formula; space group; functional; remark; magnetic moment per atom [μB per atom]
SrCaYRuO₆; No. 7; DFT (r2SCAN); -; 0.00
Ti3AlH3; Pm-3n; DFT (r2SCAN); the magnetic order is undecided; 0.19